Simulation summary

finite-field PBEsol gives those unreacted N-H bonds that were held in place (21 per cell) around the step N-H* + HfCp(NMe2)3 → N-Hf(C5H5)(NMe2)2* + HNMe2 on β-Si3N4(0001) with 6.0 NH2 and 6.0 NH per nm² (1.5 nm² cell) (remark: not checked against measurements; the product may have lower forms; each bond is taken as a local mode) a summed IR stretch intensity (after the step, E ⊥ surface) of 184 km/mol.

finite-field PBEsol predicts that those unreacted O-H bonds that were held in place (6 per cell) around the step O-MoOCl3* + H2S → O-MoOCl2(SH)* + HCl (earlier: MoOCl4 binds at O-H and loses Cl as HCl) on OH-terminated α-cristobalite SiO2(101) with 4.9 single Si-OH groups per nm² (cell area 1.6 nm²) (remark: not checked against measurements; each bond is taken as a local mode) has a ΣI_IR of their stretches (before the step, E ∥ surface normal) of 280 km/mol.

finite-field PBEsol predicts that those unreacted Ge-H bonds that were held in place (4 per cell) around the step Si-H* + SiMe3(NMe2) → Si-SiMe3* + HNMe2 on Si0.5Ge0.5(100)-(2×1), with one H on each dimer atom (1.2 nm² cell) (remark: not checked against measurements; one random arrangement of the alloy; the product may have lower forms; each bond is taken as a local mode) has a summed IR stretch intensity (after the step, E ⊥ surface) of 84 km/mol.

finite-field PBEsol predicts that those unreacted Si-H bonds that were held in place (6 per cell) around the step SiH2Cl2(g) → SiH2Cl* + Cl* (at two neighbouring top atoms (bare Si and bare Si)) on (111)-oriented silicon with hydrogen surface termination outside the reaction site (cell area 1.2 nm²) (remark: not checked against measurements; the product may have lower forms; each bond is taken as a local mode) has a summed IR stretch intensity (after the step, E ⊥ surface) of 37 km/mol.